B3LYP-D4/C-PCM run on transition state 2 of the aqueous Si(NH₂)₂(OH)-NHSiH₃ + H₃PO₄ reaction (Si-N cleavage, silicon nitride cluster model), 3 further explicit waters, etchant at 1 mol/L, associative path; at this point: H transfer finished: Si(central)–N(leaving) bond length = 1.809 Å, magnitude of the imaginary vibrational frequency = 873 cm⁻¹
PBEsol run on hcp osmium (remark: not checked against measurements) finished: squared Drude plasma frequency (ħω_p)² along a = 65.1 eV², square of the intraband plasma energy along the c axis = 90.1 eV²
r²SCAN run on an O vacancy near the interface of SiO2 on the polar faces of GaN, 2.5 Å into the amorphous SiO2 from interface 1, the Ga face, (0001), of GaN against SiO2, at a site bonded to 2 Si (remark: one site in one model; a metastable level in HSE06; the same calculation in HSE06 missed its lab check) finished: trap energy ET − EV for the +1/0 transition, with respect to the GaN valence band = 0.35 eV
r2SCAN+rVV10 run on Hf(NEtMe)4 adsorbed on bare TiN(100), adsorbed without dissociation, 0.56/nm² finished: shortest bond length between an N atom of the adsorbate and an Ti atom of the surface = 2.33 Å, shortest bond length between an Hf atom of the adsorbate and an N atom of the surface = 2.29 Å, largest Δr(Hf–N) upon adsorption = 0.162 Å, largest Δr(C–N) upon adsorption = 0.027 Å, largest Δr(C–H) upon adsorption = 0.013 Å
r²SCAN run on amorphous InGaZnO4 of low density (4.75 g/cm³), Zn atom (bonded to 4 O; 2.80 Å from the defect) at an O vacancy (charge 0; the missing O was bonded to 2 In and 1 Zn; nearest metals In at 2.1 Å, In at 2.2 Å, Zn at 2.5 Å, Zn at 2.8 Å and Zn at 3.6 Å) (remark: such values missed their lab check; a learned potential made the glass) finished: nuclear quadrupole coupling constant C_Q of ⁶⁷Zn = 31.2 MHz, asymmetry parameter of the nuclear quadrupole interaction = 0.09
binary-encounter-Bethe (BEB) theory on Hartree-Fock orbitals with an ωB97M-V threshold run on gaseous MoO2(Me-amd)2, name: bis(N,N'-dimethylacetamidinato)dioxomolybdenum (remark: not checked against measurements; Hartree-Fock's electronic state may differ from DFT's) finished: total ionisation cross section σ_ion for 8 eV electrons = 0.0424 Å², total ionisation cross section σ_ion for 10 eV electrons = 0.545 Å², total ionisation cross section σ_ion for 12 eV electrons = 1.30 Å², total ionisation cross section σ_ion for 15 eV electrons = 3.56 Å², total ionisation cross section σ_ion for 20 eV electrons = 10.0 Å², total ionisation cross section σ_ion for 30 eV electrons = 20.7 Å²
r2SCAN+rVV10 run on polar Pca2₁ phase of Hf₀.₅Zr₀.₅O₂ with 6.25 cat.% Ni and compensating vacancies on 3.12% of O sites, unstressed, one Hf₁₅Zr₁₅Ni₂O₆₂ SQS, +P to −P along the lowest unconstrained path located, 32 f.u. switched (remark: not checked against measurements; an electronic state is unsure) finished: ferroelectric switching barrier = 33.0 meV per formula unit
B2GP-PLYP-D3(BJ)//ωB97X-D3(BJ) run on SnBr⁻ + O dissociation channel of electron attachment to an isolated SnOBr molecule (remark: not checked against measurements) finished: thermochemical threshold at 0 K = 1.91 eV
RPBE + defect scattering theory run on scandium trialuminide (Al₃Sc) (No. 221), Mn_{Sc} defect (remark: not checked against measurements) finished: residual resistivity increase per at.% of defects, dilute limit = 13.9 μΩ cm per at.%
DD-RSH-CAM run on zircon (ZrSiO₄), Er_{Zr} defect (remark: a lower state may be missing; a charge may not be stable; this method missed its lab check on levels) finished: ZPL energy for electron capture by the 0 charge state = 6.55 eV, lattice relaxation energy for electron capture by the 0 charge state = 1.51 eV, average phonon energy for electron capture in charge state 0 = 77 meV, lower-bound Huang-Rhys factor for capture of an electron by the defect with charge 0 = 19.6, classical energy barrier to non-radiative electron capture by the defect in charge state 0 = 4.22 eV, vertical emission energy for radiative electron capture by the 0 state = 5.04 eV
r2SCAN+rVV10 run on anatase TiO2 with 1 Sr for Ti and 2 interstitial H in 16 formula units, lowest arrangement found, stress-free, space group C2 (remark: not checked against measurements) finished: average length of the bonds to titanium = 1.940 Å, minimum first-shell bond length R_min of Ti = 1.795 Å, ECoN(Ti) = 5.7, largest titanium shift from the ideal position = 0.22 Å, average length of the bonds to strontium = 2.388 Å, minimum first-shell bond length R_min of Sr = 2.375 Å
LAK on r2SCAN geometries run on amorphous Ga-Zn oxide (Ga:Zn = 2:1), Ga atom (neighbours O at 1.80, 1.81, 1.83 and 1.89 Å; nearest metal Zn at 3.00 Å; 4.66 Å from the defect) at an O vacancy holding one H (charge 0; as H on metal; the missing O was bonded to 3 Ga; nearest metals Ga at 1.6 Å, Ga at 2.1 Å, Ga at 2.1 Å, Zn at 3.4 Å and Ga at 3.5 Å) (remark: a learned potential made the glass; this form is never the stable one in HSE06) finished: l = 0 component of the spin population in the atom's PAW augmentation sphere = 0.003 electrons, p-projected spin density integrated over the atomic PAW sphere = 0.005 electrons, d spin density integrated over the atom's PAW sphere = 0.001 electrons
ωB97M-V//ωB97X-D3(BJ) run on gaseous Ru(allyl)Br, name: (allyl)bromoruthenium (remark: the singlet is spin-contaminated, so the true gap is probably about twice this) finished: ΔE_elec(singlet − triplet) = 0.32 eV
PBEsol run on tungsten (W) (No. 229), under uniaxial strain perpendicular to (110), in-plane lattice parameters fixed (remark: past the first instability in r2SCAN) finished: true tensile stress at 24% strain = 55.0 GPa, true tensile stress at 27% strain = 55.6 GPa, true tensile stress at 30% strain = 55.2 GPa, true tensile stress at 33% strain = 54.2 GPa
harmonic transition-state theory on optB88-vdW//rev-vdW-DF2 run on the reaction AlH(CH3)Cl* → AlH(CH3)* + Cl* on Al-terminated θ-CuAl2(001) (remark: the same calculation in rev-vdW-DF2 missed its lab check on barriers) finished: log10 of the forward rate constant in s⁻¹ at 200 °C = 10.7, log10 of the forward rate constant in s⁻¹ at 300 °C = 11.1, log10 of the forward rate constant in s⁻¹ at 400 °C = 11.4, log10 of the reverse rate coefficient in s⁻¹ per surface site at 300 °C, for unit coverages of the reacting species = 11.2, log10 of the reaction probability per incident gas molecule at 300 °C = 0.0
PBE0-D3(BJ) run on gaseous LaBr2 finished: dipole moment μ = 5.07 D, energy of the highest-lying occupied molecular orbital = -4.41 eV, theoretical ε_LUMO − ε_HOMO = 2.19 eV, ZPE = 2.9 kJ mol⁻¹, standard molar entropy at 298 K = 338 J/(mol K), harmonic vibrational frequency of the most intense IR band = 232 cm⁻¹